First-principles data

| formula | case | method | remark | shortest C–F bond length [Å] | longest C–F bond length [Å] | adsorbate–surface C–O bond length [Å] | adsorbate–surface C–Hf bond length [Å] | z coordinate relative to the highest non-hydrogen atom of the slab without adsorbate [Å] |
|---|---|---|---|---|---|---|---|---|
| amorphous HfO₂ with 6.7 OH groups/nm² | C atom (bonded to 2 F, and to O and Hf of the surface) of intact adsorbed CF2, areal coverage of 0.84 per square nanometer | r2SCAN+rVV10 | one small patch, and a learned potential made the glass; partly dissociated, with a bond stretched by over 18%; at best metastable, as a reacted form is lower; a bond of the surface opens | 1.36 | 1.54 | 1.35 | 2.34 | -1.9 |